| Crystal | Symmetry | Theory | Calculated bandgap energy [eV] |
|---|---|---|---|
| CuMg₂AlSe₄ | I4̄2m | hybrid DFT (HSE06) | 2.71 |
| Te2Se | P63mc | hybrid DFT (HSE06) | 0.83 |